NH3-covered Al/Ru-terminated RuAl(110), 1.01 nm² cell by rev-vdW-DF2 (remark: not checked against measurements) → mean adsorption energy per adsorbate (negative if bound) (7.9 per nm²) -0.55 eV
NH3/Ir(100), 1.19 nm² cell by rev-vdW-DF2 (remark: at best metastable in rev-vdW-DF2; a forced packing, past saturation) → mean adsorption energy per adsorbate (negative if bound) (8.4 per nm²) -0.53 eV